transition-state theory on optB88-vdW//r2SCAN+rVV10 gives the reaction O-H* + MoO2Cl2 → O-MoO2Cl* + HCl at a full inhibitor layer of aniline (bound by aniline + OH* → C6H6N* + H2O; 3.4 per nm²), less one molecule per cell, on amorphous SiO₂ film surface with an areal OH density of 4.1/nm² (cell footprint 1.45 nm², gas pressure set to 10 Pa) (remark: not checked against measurements; one patch of a glass that a learned potential made; the slab has a lower form; with estimated vibrations) a log10 of the net rate per site in s⁻¹, ignoring competing reactions (250 °C) of -2.6, a log10 of the net rate per site in s⁻¹, ignoring competing reactions (400 °C) of -2.1 and a log10 of the net rate per site in s⁻¹, ignoring competing reactions (550 °C) of -1.7.